Simulation summary

3C-SiC (F$\bar{4}$3m), Na substituting for C (NaC), +2 charge state, spin 1/2, Na relaxed off-center by r2SCAN (remark: rough, as an atom is too loosely held to be harmonic) -> stretching force constant between Na and Si (the nearest Si among the neighbors of Na and of its starting site) 8.9 eV/Å², stretching force constant between Na and Si (the 2nd nearest Si among the neighbors of Na and of its starting site) 8.1 eV/Å², stretching force constant between Na and C (the 2 nearest C among the neighbors of Na and of its starting site) 1.0 eV/Å², stretching force constant between Na and Si (the 3rd to 4th nearest Si among the neighbors of Na and of its starting site) 4.0 eV/Å²